DFT results

- calcium fluoride (Fm3̄m, #225), (V_Ca + O_F) complex: hybrid DFT (HSE06) (remark: O_F–v_Ca(-3) may not be converged; O_F–v_Ca can rearrange into a lower defect; shallow levels aren't counted) lowest stable charge -3 e
- MgCd₇Te₈ (F4̄3m, #216), Te_Cd, 4b (0.5 0.5 0.5), allowed μ_i giving the lowest defect E_form: r2SCAN+rVV10 with HSE06 band edges formation energy with Fermi level at valence band top (charge +2) 0.83 eV, formation energy with Fermi level at valence band top (charge +1) 1.02 eV, formation energy with Fermi level at valence band top (charge 0) 1.62 eV, formation energy with Fermi level at valence band top (charge -1) 3.01 eV, formation energy with Fermi level at valence band top (charge -2) 4.44 eV